Computed values

At the PBEsol level, Rb4IF3 [Pm-3m] shows a mean electronic relative permittivity of 2.247, a long-wavelength refractive index (mean over directions) of 1.499 and a birefringence (extraordinary less ordinary index) of 0.000.
According to PBEsol, Al$_{3}$N$_{2}$P [P3m1, no. 156] has a phonon-limited resistivity at 300 K of 42.6 μΩ cm.